DFT results

rev-vdW-DF2 gives the band of the Si-H stretch of SiH2 bonded to C and Si (2 modes per cell) at the reacting site after the step SiH3CH3(g) → SiH2CH3* + H* (at the two atoms of one dimer (bare Si and bare Si)) on bare Si(001) slab with the (2×1) reconstruction (2.4 nm² cell) (remark: not checked against measurements; the product may have lower forms) an infrared band strength per cell for out-of-plane polarisation of 14 km/mol.